With r²SCAN's bands fitted to HSE06's (with spin-orbit coupling), we obtain for PbPtS3 [#62] (temperature: 600, bands: hse06, carriers: electrons, doping: 19) a HSE06+SOC band gap of the bands used of 0.83 eV. Calculations on NaInTe2 [I-42d] (temperature: 300, bands: hse06, carriers: electrons, doping: 19) with r²SCAN's bands fitted to HSE06's (with spin-orbit coupling) yield a HSE06+SOC band gap of the bands used of 1.92 eV. With r²SCAN's bands fitted to HSE06's (with spin-orbit coupling), we obtain for PbSnGe2Te4 [#160] (temperature: 900, bands: hse06, carriers: electrons, doping: 19) a HSE06+SOC band gap of the bands used of 0.51 eV. With r²SCAN's bands fitted to HSE06's (with spin-orbit coupling), we obtain for rucklidgeite (PbBi2Te4) [R-3m] (temperature: 600, bands: hse06, carriers: holes, doping: 19) a HSE06+SOC band gap of the bands used of 0.11 eV. Calculations on In4S3 [#58] (temperature: 300, bands: hse06, carriers: electrons, doping: 19) with r²SCAN's bands fitted to HSE06's (with spin-orbit coupling) yield a HSE06+SOC band gap of the bands used of 1.13 eV. With r²SCAN's bands fitted to HSE06's (with spin-orbit coupling), we obtain for orthorhombic beryllium silicon nitride (temperature: 300, bands: hse06, carriers: holes, doping: 19) a HSE06+SOC band gap of the bands used of 6.50 eV. With r²SCAN's bands fitted to HSE06's (with spin-orbit coupling), we obtain for NaAlTe3 [Pnma] (temperature: 600, bands: hse06, carriers: electrons, doping: 19) a HSE06+SOC band gap of the bands used of 1.50 eV. Calculations on HgInAlTe4 [#82] (temperature: 600, bands: hse06, carriers: holes, doping: 19) with r²SCAN's bands fitted to HSE06's (with spin-orbit coupling) yield a HSE06+SOC band gap of the bands used of 1.24 eV.